Simulation summary

## 4-layer stack of InSe in AbbA BccB AbbA BccB stacking, bottom-up stacking notation, uppercase anions
r²SCAN+rVV10 results
remark: not checked against measurements
interlayer binding energy per unit area per interface: 14.89 meV Å⁻²
change in electrostatic potential from the bottom vacuum to the top vacuum: -0.9 mV
out-of-plane 2D polarization (positive upward): -0.008 pC/m

## AbA BcB CaC AbA BcB CaC homostructure of 6 WSe₂ layers, bottom-up stacking notation, uppercase anions
LDA results
remark: not checked against measurements; the LDA lacks long-range dispersion
interlayer binding energy per unit area per interface: 12.45 meV Å⁻²

## 5-layer stack of BN in Ab Ca Ac Ba Ab stacking, bottom-up stacking notation, uppercase anions
r²SCAN+rVV10 results
remark: not checked against measurements
interlayer binding energy per unit area per interface: 21.44 meV Å⁻²
change in electrostatic potential from the bottom vacuum to the top vacuum: -245.9 mV
out-of-plane 2D polarization (positive upward): -2.177 pC/m

## 5-layer stack of MoS2 in AbA CaC AbA BaB AbA stacking, bottom-up stacking notation, uppercase anions
r²SCAN+rVV10 results
remark: not checked against measurements
interlayer binding energy per unit area per interface: 22.24 meV Å⁻²
change in electrostatic potential from the bottom vacuum to the top vacuum: -1.1 mV
out-of-plane 2D polarization (positive upward): -0.010 pC/m

## 5-layer stack of WS2 in AbA BcB CaC AcA BaB stacking, bottom-up stacking notation, uppercase anions
LDA results
remark: not checked against measurements; the LDA lacks long-range dispersion
interlayer binding energy per unit area per interface: 12.25 meV Å⁻²

## bilayer of WSSe (Se-W-S from the bottom) on MoSe2 sliding from AbA BcB to AbA CaC stacking, atomic planes listed from the bottom, A/B/C for anions, layers strained to share one in-plane unit cell
r²SCAN+rVV10 results
remark: not checked against measurements
interlayer E_b (AbA CaC): 21.25 meV Å⁻²
energy barrier along the sliding pathway from the AbA CaC-stacked structure: 14.37 meV per unit cell
sliding barrier per area (initial stacking AbA CaC): 1.555 meV Å⁻²
sliding barrier (out of AbA BcB stacking): 13.15 meV per unit cell
maximum interlayer shear stress for sliding out of AbA CaC stacking: 411 MPa